Simulation summary

Within HISS, a Ga dangling bond (backed by three N) near the interface of HfO2 on GaN(0001) (0.7 Å into the GaN from interface 1, the Ga face, (0001), of GaN against HfO2, total charge 0, reaction: Ga• + HF → Ga-F + H) (remark: one path at one site in one model; the released atom ends up bonded, not free; not checked against measurements) is found to have an initial-state energy on the reaction path, measured from the bare neutral dangling bond and isolated HF of -0.09 eV and a saddle-point energy relative to the neutral dangling bond and HF at infinite separation of 0.64 eV. Within r2SCAN, a triply O-backbonded Ge dangling bond near the interface of nitrogen-incorporated GeO2 on Ge(001) (5.1 Å into the amorphous GeO2 from interface 1, total charge 0, reaction: Ge• + HF → Ge-F + H) (remark: one path at one site in one model; the released atom ends up bonded, not free; not checked against measurements) is found to have an initial-state energy on the reaction path, measured from the bare neutral dangling bond and isolated HF of -0.39 eV, a saddle-point energy relative to the neutral dangling bond and HF at infinite separation of 1.23 eV and a final-state energy, EFS, with the bare neutral dangling bond and HF in the gas phase as the energy zero of -0.47 eV.